Crystal, Case, Theory, Remark, (-1/-2) charge transition level above the VBM of Si0.5Ge0.5 [eV]
Ge dangling bond (backed by two Si and one Ge) with N in place of the Ge near the interface of SiO2 on relaxed Si0.5Ge0.5(001), "in the Si0.5Ge0.5, 0.5 Å away from interface 2", r²SCAN, one site in one model; one charge is only metastable; the same calculation in HSE06 missed its lab check, 0.71